First-principles data

Within PBE0@PBE, a film with its surfaces parallel to the (0001) planes of SiO2 (thickness ≈ 9 Å, Se substituted for the outermost O) is found to have a calculated smallest direct gap of 4.295 eV.

Within r²SCAN, the Co2Fe (11-20) surface (P-6m2) (slab thickness = 3.7 Å) is found to have a density of states within about 0.2 eV of the Fermi level of 0.702 states/eV per atom, a spin polarisation near the Fermi level of -67.51 % and a largest spin moment on one atom of 3.083 μB.

Within RPBE, InAl3N4 (P6_3mc) (remark: doubtful: it includes the strain energy of another functional's geometry) is found to have a formation energy of -0.96 eV per atom.

the Sn2Ge2SeTe3 (010) surface (Cm) (slab thickness = 8.6 Å) was studied in HSE06@PBE, where its ionization potential equals 4.83 eV.